Calculated properties

transition state for N penetration into the Mo(110) surface, the most weakly bound atom of an adsorbed layer of 5.3 N atoms/nm² (3 per cell), with the others left on the surface, between its most stable site up to 2.15 Å deep and that 2.15 to 4.3 Å deep | rev-vdW-DF2 | signed vertical distance of N above the clean slab's top atoms -2.59 Å | distance from the nitrogen atom to its nearest molybdenum neighbor 1.94 Å | r(N···N) to the closest other N in the layer 3.94 Å | net charge on nitrogen (Bader partitioning) -1.34 e
substitutional N at the Si site 3.0 Å below the Co/Si-terminated CoSi(100) surface, N shifts off the site during geometry optimization | rev-vdW-DF2 (remark: run without spin, though it may be magnetic) | signed vertical distance of N above the clean slab's top atoms -1.93 Å | N off-centering distance 1.40 Å | distance from the nitrogen atom to its nearest cobalt neighbor 1.81 Å | distance from the nitrogen atom to its nearest silicon neighbor 1.83 Å | net charge on nitrogen (Bader partitioning) -1.30 e | largest atomic displacement in the host lattice 0.38 Å
N in place of one Si atom 2.6 Å below the Si-terminated MnP-type RhSi(011) surface, axes b < a < c, N relaxes off the site | rev-vdW-DF2 (remark: a whole plane shifted sideways, so it may depend on the slab's size) | signed vertical distance of N above the clean slab's top atoms -2.40 Å | N off-centering distance 0.88 Å | distance from the nitrogen atom to its nearest rhodium neighbor 1.96 Å | net charge on nitrogen (Bader partitioning) -0.73 e | largest atomic displacement in the host lattice 1.06 Å
subsurface N_i in CuAl2(001) (θ phase, Al termination), weakest-bound of 7 N_ads per cell (9.6 nm⁻²) taken to its lowest-energy N_sub site ≤ 2.15 Å deep, the rest remaining N_ads | rev-vdW-DF2 (remark: the layer reconstructs the surface, and other reconstructions may be lower; a whole plane shifted sideways, so it may depend on the slab's size; metastable, as a structure with another adatom moved lies lower) | signed vertical distance of N above the clean slab's top atoms -1.38 Å | distance from the nitrogen atom to its nearest aluminum neighbor 1.89 Å | r(N···N) to the closest other N in the layer 3.00 Å | net charge on nitrogen (Bader partitioning) -2.31 e
atomic nitrogen adsorbed on the silicon-terminated (021) surface of ZrSi2, axes c < a < b, 1.6 N atoms/nm², most stable site | rev-vdW-DF2 | signed vertical distance of N above the clean slab's top atoms 0.23 Å | distance from the nitrogen atom to its nearest silicon neighbor 1.78 Å | net charge on nitrogen (Bader partitioning) -2.02 e
atomic nitrogen occupying a subsurface interstice of aluminum/scandium-terminated Al3Sc(111), least tightly bound of 4 adsorbed N per cell (4.6 per nm²), incorporated at its most favorable site 2.15 to 4.3 Å into the slab, with the others kept on the surface | rev-vdW-DF2 | signed vertical distance of N above the clean slab's top atoms -3.71 Å | distance from the nitrogen atom to its nearest aluminum neighbor 2.03 Å | distance from the nitrogen atom to its nearest scandium neighbor 2.16 Å | r(N···N) to the closest other N in the layer 4.91 Å | net charge on nitrogen (Bader partitioning) -2.53 e
interstitial nitrogen just below the tungsten (110) surface, 1.8 N/nm², most stable site at depth ≤ 2.15 Å | rev-vdW-DF2 | signed vertical distance of N above the clean slab's top atoms -0.80 Å | distance from the nitrogen atom to its nearest tungsten neighbor 1.94 Å | net charge on nitrogen (Bader partitioning) -1.50 e
single N-for-Ta substitution 1.2 Å under the terminating Si plane of TaSi2(10-12), N shifts off the site during geometry optimization | rev-vdW-DF2 | signed vertical distance of N above the clean slab's top atoms -0.82 Å | N off-centering distance 1.39 Å | distance from the nitrogen atom to its nearest silicon neighbor 1.79 Å | net charge on nitrogen (Bader partitioning) -2.21 e | largest atomic displacement in the host lattice 0.63 Å
N in place of one Ti atom 4.2 Å below the TiN(100) surface, N shifts off the site during geometry optimization | rev-vdW-DF2 (remark: run without spin, though it may be magnetic) | signed vertical distance of N above the clean slab's top atoms -2.95 Å | N off-centering distance 1.30 Å | distance of the nitrogen atom from the nearest neighboring nitrogen atom 1.36 Å | net charge on nitrogen (Bader partitioning) -0.73 e | largest atomic displacement in the host lattice 0.55 Å
subsurface N interstitial at the Si-terminated NiSi2(111) surface, 2.0 N/nm², most stable site at depth ≤ 2.58 Å | rev-vdW-DF2 (remark: a whole plane shifted sideways, so it may depend on the slab's size) | signed vertical distance of N above the clean slab's top atoms -1.59 Å | distance from the nitrogen atom to its nearest silicon neighbor 1.74 Å | distance from the nitrogen atom to its nearest nickel neighbor 1.92 Å | net charge on nitrogen (Bader partitioning) -2.08 e
transition state for N penetration into the Rh(111) surface, nitrogen coverage 1.8 nm⁻², connecting the most favorable sites at most 2.15 Å and 2.15–4.3 Å beneath the surface | rev-vdW-DF2 | signed vertical distance of N above the clean slab's top atoms -1.93 Å | distance from the nitrogen atom to its nearest rhodium neighbor 1.80 Å | net charge on nitrogen (Bader partitioning) -0.72 e
subsurface interstitial N under the Al/Ni-terminated NiAl(110) surface, 1.4 N atoms/nm², most stable site 2.15 to 4.3 Å deep | rev-vdW-DF2 | signed vertical distance of N above the clean slab's top atoms -4.17 Å | distance from the nitrogen atom to its nearest nickel neighbor 1.87 Å | distance from the nitrogen atom to its nearest aluminum neighbor 1.98 Å | net charge on nitrogen (Bader partitioning) -2.13 e
N substituting for one Ni atom 2.0 Å beneath the (111) surface of ferromagnetic Ni, N shifts off the site during geometry optimization | rev-vdW-DF2 | signed vertical distance of N above the clean slab's top atoms -0.83 Å | N off-centering distance 1.90 Å | distance from the nitrogen atom to its nearest nickel neighbor 1.78 Å | net charge on nitrogen (Bader partitioning) -0.89 e | change in the slab's magnetic moment -2.9 μB | largest atomic displacement in the host lattice 0.22 Å
N_Si in IrSi(011) (Si-terminated, top-plane site), b < a < c setting | rev-vdW-DF2 | signed vertical distance of N above the clean slab's top atoms 0.16 Å | N off-centering distance 0.69 Å | distance from the nitrogen atom to its nearest iridium neighbor 1.88 Å | net charge on nitrogen (Bader partitioning) -0.66 e | largest atomic displacement in the host lattice 0.26 Å
single nitrogen atom substituted into the platinum lattice 4.6 Å beneath the (111) face, N shifts off the site during geometry optimization | rev-vdW-DF2 | signed vertical distance of N above the clean slab's top atoms -3.36 Å | N off-centering distance 1.22 Å | distance from the nitrogen atom to its nearest platinum neighbor 1.95 Å | net charge on nitrogen (Bader partitioning) -0.53 e | largest atomic displacement in the host lattice 0.09 Å
single N_Al defect 1.1 Å beneath the Al-terminated Al3Ta(110) surface, N shifts off the site during geometry optimization | rev-vdW-DF2 (remark: metastable, as a structure with a displaced host atom lies lower) | signed vertical distance of N above the clean slab's top atoms -2.56 Å | N off-centering distance 2.06 Å | distance from the nitrogen atom to its nearest aluminum neighbor 2.00 Å | distance from the nitrogen atom to its nearest tantalum neighbor 2.02 Å | net charge on nitrogen (Bader partitioning) -2.08 e | largest atomic displacement in the host lattice 0.42 Å
N substituted for one Mo atom 2.3 Å beneath the Mo/Si-terminated tetragonal MoSi2(110) surface, N shifts off the site during geometry optimization | rev-vdW-DF2 (remark: metastable, as the impurity lies over 1 eV lower away from the site) | signed vertical distance of N above the clean slab's top atoms -1.78 Å | N off-centering distance 1.29 Å | distance from the nitrogen atom to its nearest silicon neighbor 1.84 Å | net charge on nitrogen (Bader partitioning) -2.03 e | largest atomic displacement in the host lattice 0.24 Å
interstitial nitrogen just below the copper (100) surface, 1.7 N atoms/nm², lowest-energy site 2.15–4.3 Å below the surface | rev-vdW-DF2 | signed vertical distance of N above the clean slab's top atoms -3.48 Å | distance from the nitrogen atom to its nearest copper neighbor 1.92 Å | net charge on nitrogen (Bader partitioning) -1.12 e
N in place of one Ti atom in the top plane of the Si/Ti-terminated C54-TiSi2(131) surface, axes a < b < c, N relaxes off the site | rev-vdW-DF2 (remark: metastable, as the impurity lies lower away from the site) | signed vertical distance of N above the clean slab's top atoms -0.55 Å | N off-centering distance 1.32 Å | distance from the nitrogen atom to its nearest silicon neighbor 1.72 Å | net charge on nitrogen (Bader partitioning) -1.96 e | largest atomic displacement in the host lattice 0.17 Å
single nitrogen atom substituted into the aluminum lattice 4.7 Å beneath the (111) face, N shifts off the site during geometry optimization | rev-vdW-DF2 | signed vertical distance of N above the clean slab's top atoms -3.51 Å | N off-centering distance 2.26 Å | distance from the nitrogen atom to its nearest aluminum neighbor 1.95 Å | net charge on nitrogen (Bader partitioning) -2.58 e | largest atomic displacement in the host lattice 0.21 Å
interstitial nitrogen just below the tantalum (110) surface, 1.6 N/nm², most stable site at depth ≤ 2.15 Å | rev-vdW-DF2 | signed vertical distance of N above the clean slab's top atoms -0.99 Å | distance from the nitrogen atom to its nearest tantalum neighbor 2.00 Å | net charge on nitrogen (Bader partitioning) -1.69 e